First-principles data

a 3-atom Mn cluster on monolayer MoSe2; r2SCAN+rVV10 (remark: this method missed its lab check; reactions weren't searched for, so a lower one may exist); energy of the surface-bond-breaking configuration relative to the lowest-energy intact configuration -2.05 eV
Nb_6 cluster on the clean wurtzite ZnO(10-10) surface; r2SCAN+rVV10 (remark: this method missed its lab check; reactions weren't searched for, so a lower one may exist); energy of the surface-bond-breaking configuration relative to the lowest-energy intact configuration -2.79 eV
a 2-atom Re cluster on bare cubic TaN(100), distorted; DFT-PBEsol (remark: a soft, vacancy-free slab, unlike the real crystal; the same calculation in r2SCAN+rVV10 missed its lab check; reactions weren't searched for, so a lower one may exist); energy of the surface-bond-breaking configuration relative to the lowest-energy intact configuration -1.07 eV
W_4 cluster on α-cristobalite SiO2(101) (4.9 Si-H/nm²); r2SCAN+rVV10 (remark: this method missed its lab check; reactions weren't searched for, so a lower one may exist); energy of the surface-bond-breaking configuration relative to the lowest-energy intact configuration -3.65 eV
Al_6 cluster on TiN(111) with NH at 100% of the next-layer N sites; r2SCAN+rVV10 (remark: an idealized termination; this method missed its lab check; reactions weren't searched for, so a lower one may exist); energy of the surface-bond-breaking configuration relative to the lowest-energy intact configuration -4.31 eV
a 4-atom Fe cluster on bare GaN(10-10); r2SCAN+rVV10 (remark: this method missed its lab check; reactions weren't searched for, so a lower one may exist); energy of the surface-bond-breaking configuration relative to the lowest-energy intact configuration -0.54 eV
a 3-atom Mg cluster on bare NiSi(010), in the setting Pnma, whose b is the shortest axis; r2SCAN+rVV10 (remark: the thin slab distorts; the surface is metastable, as it has a lower form; this method missed its lab check; reactions weren't searched for, so a lower one may exist); energy of the surface-bond-breaking configuration relative to the lowest-energy intact configuration 0.00 eV